Simulation summary

HSE06 on r²SCAN geometries run on InAs (F-43m) with Tl on 6.25% of the In sites (1.1×10²¹ cm⁻³), periodic array of neutral dopants, at the undoped r2SCAN+rVV10 lattice, no spin-orbit coupling (remark: not checked against measurements) finished: CB group velocity divided by that of the pristine host, corrected for supercell folding and taken at the level one electron per impurity atom would reach = 0.99, unfolded conduction-band spectral weight at the Fermi level expected for one electron per dopant = 92 %, projection of the conduction band onto Tl atoms at the Fermi energy for one electron per dopant atom = 8.3 %, site-projected conduction-band weight (replaced atom, before doping, at the level reached with one electron per dopant) = 3.3 %
r²SCAN with HSE06 band edges run on cuprite (cuprous oxide), C dopant on an O site (CO), Δμ_C = 0 eV, Δμ_O = 0 eV, relative to the elemental phases (remark: not checked against measurements) finished: formation energy (charge +2, Fermi level at VBM) = 3.88 eV, formation energy (charge +1, Fermi level at VBM) = 4.26 eV, formation energy (charge 0, Fermi level at VBM) = 4.79 eV, formation energy (charge -1, Fermi level at VBM) = 6.05 eV, formation energy (charge -2, Fermi level at VBM) = 7.99 eV, formation energy with the Fermi level at midgap = 4.79 eV
r2SCAN run on clean (100) surface of tungsten, one impact of a neutral 25 eV He atom, incident along the normal, on a line that passes 1.29 Å from W at the top and 1.64 Å from W at the top, slab at 0 K, at the moment of the greatest force on the projectile (remark: not checked against measurements; one trajectory, not a mean) finished: system potential energy measured from that of the unperturbed target and the free projectile = 18.21 eV
HSE06 ΔSCF on r²SCAN geometries run on zinc-blende indium phosphide, P on the In site (PIn), charge 0, atom: P with 3 In at 2.52 Å, 2.3 Å from the defect (remark: such values missed their lab check, which had only other elements; one k-point can split like atoms by about 0.3 eV) finished: P 2p core-level binding energy shift from the defect-free crystal = -0.62 eV
r²SCAN ΔSCF on r²SCAN+rVV10 geometries run on adsorbate-free Cu(111), S atom (in C2H5S; bonded to C, and to 2 Cu of the surface) of the adsorbed product of the step EtSH → SEt* + H* (EtSH dissociates at a bond to H), coverage 1.14 × 10¹⁴ cm⁻² (remark: not checked against measurements; the product may have lower forms) finished: core-level S 2p3/2 binding-energy shift (relative to S bonded to H and C in gaseous EtSH, after adding the adsorbate-free surface's work function) = -2.68 eV, initial-state part of the S 2p3/2 shift (relative to S bonded to H and C in gaseous EtSH, after adding the adsorbate-free surface's work function) = 0.99 eV, final-state (screening) part of the S 2p3/2 shift (relative to S bonded to H and C in gaseous EtSH, after adding the adsorbate-free surface's work function) = -3.67 eV
r²SCAN+rVV10//rev-vdW-DF2 run on Ni(PF₃)₂* fragmentation step giving Ni(PF₃)* + PF₃* on a NiAl(110) slab with an Al/Ni mixed termination (remark: this method puts whole depositions too far uphill) finished: reaction energy with each species adsorbed separately = 0.35 eV
HISS + transition-state theory with r²SCAN prefactors run on interstitial hydrogen in amorphous indium gallium zinc oxide (In:Ga:Zn = 1:3:6), simulation cell of 154 atoms, sample ID 4 (remark: a learned potential made the glass; the activation energy is too high, to judge by measurements) finished: base-10 logarithm of the defect diffusivity in cm²/s at 100 °C, Fermi energy at the conduction band edge, with trapping at charge -1 = -29.8, base-10 logarithm of the defect diffusivity in cm²/s at 200 °C, Fermi energy at the conduction band edge, with trapping at charge -1 = -23.5, base-10 logarithm of the defect diffusivity in cm²/s at 300 °C, Fermi energy at the conduction band edge, with trapping at charge -1 = -19.4, base-10 logarithm of the defect diffusivity in cm²/s at 400 °C, Fermi energy at the conduction band edge, with trapping at charge -1 = -16.6
r²SCAN+SOC + Boltzmann transport with a constant mean free path run on hexagonal B₂Ru₃Y (P6/mmm), cell and coordinates from the r²SCAN meta-GGA (remark: the same calculation in r2SCAN missed its lab check) finished: 1/(e·abs(mean RH)) at 295 K = 39.7 ×10²² cm⁻³, Hall mobility at 295 K divided by the mean free path in nm = 0.137 cm²/Vs